Calculated properties

At the r2SCAN meta-GGA level, rock-salt BaO (Fm-3m) (+1% biaxial strain in the (001) plane, other dimensions held) shows an energy relative to the unstrained cell of 1.916 meV/atom and a mean in-plane stress, positive in tension of 1.680 GPa.
At the PET-OMat-S (machine-learned potential) level, rhombohedral Na2SiSeO6 (R3) (+2.25% isotropic strain within the (11-20) plane) shows an energy relative to the unstrained cell of 6.111 meV/atom and a mean in-plane stress, positive in tension of 3.810 GPa.
According to MACE-MPA-0 (machine-learned potential), tetragonal Co2HfSi2 (I4/mmm) (sheared by +2.4% between the [100] and [001] axes) has an energy relative to the unstrained cell of 2.542 meV/atom and a shear stress of 2.509 GPa.
At the r2SCAN meta-GGA level, monoclinic Zn3Al (C2/m) (-2% isotropic strain within the (010) plane) (remark: doubtful: the k-mesh, or the interpolation on it, may be too coarse) shows an energy relative to the unstrained cell of 4.040 meV/atom and a mean in-plane stress, positive in tension of -1.643 GPa.
According to SevenNet-l3i5 (machine-learned potential), CdZn3O4 (R3m) (-0.8% biaxial strain in the (11-20) plane) has an energy relative to the unstrained cell of 0.983 meV/atom and a mean in-plane stress, positive in tension of -1.454 GPa.
According to rVV10, tetragonal Mg3BN3 (P4/mmm) ((001)-plane biaxial strain: -3%, cell clamped out of plane) has an energy relative to the unstrained cell of 20.40 meV/atom and a mean in-plane stress, positive in tension of -10.37 GPa.
At the r2SCAN meta-GGA level, HfZrO4 (Pmn21) (-3% uniaxial strain along [100]) shows an energy relative to the unstrained cell of 8.233 meV/atom and a uniaxial stress, positive in tension of -8.928 GPa.
At the PET-OMat-S (machine-learned potential) level, GeC (R-3m) (-1.5% biaxial strain in the (0001) plane) shows an energy relative to the unstrained cell of 7.726 meV/atom and a mean in-plane stress, positive in tension of -6.790 GPa.
According to r²SCAN+D3(BJ)+SOC, stannite Cu2CdSnSe4 (+4.5% uniaxial deformation along [001]) has an energy relative to the unstrained cell of 5.748 meV/atom and a uniaxial stress, positive in tension of 1.793 GPa.
According to PET-OMAD-S+D3(BJ) (machine-learned potential), BaSr2CaTe4 (P2/m) (+1% biaxial strain in the (100) plane) has an energy relative to the unstrained cell of 1.170 meV/atom and a mean in-plane stress, positive in tension of 0.529 GPa.
At the GGA-PBEsol level, trigonal CaZn7O8 (P3m1) ((10-10)-plane biaxial strain: +2.25%, cell clamped out of plane) shows an energy relative to the unstrained cell of 10.70 meV/atom and a mean in-plane stress, positive in tension of 5.922 GPa.
According to GGA-PBEsol, zircon-type LuPO4 (I41/amd) (+3% [001] uniaxial strain, lateral dimensions fixed) has an energy relative to the unstrained cell of 11.35 meV/atom and a uniaxial stress, positive in tension of 10.18 GPa.
At the Tersoff (force field) level, orthorhombic Si7C (Pmm2) (+2.4% [010] uniaxial strain, lateral dimensions fixed) shows an energy relative to the unstrained cell of 6.357 meV/atom and a uniaxial stress, positive in tension of 4.932 GPa.
At the SevenNet-0 (machine-learned potential) level, LiLa2CuO2S2 (P-4m2) (+1.6% biaxial strain in the (100) plane, other dimensions held) shows an energy relative to the unstrained cell of 4.564 meV/atom and a mean in-plane stress, positive in tension of 2.541 GPa.
According to r²SCAN+D4, rhombohedral MgBiO3 (R-3) (-2% isotropic strain within the (10-10) plane) has an energy relative to the unstrained cell of 8.389 meV/atom and a mean in-plane stress, positive in tension of -5.084 GPa.
At the GGA-PBEsol level, tetragonal GaAl2As2Sb (I-4m2) (+1.5% uniaxial deformation along [100]) shows an energy relative to the unstrained cell of 1.580 meV/atom and a uniaxial stress, positive in tension of 1.374 GPa.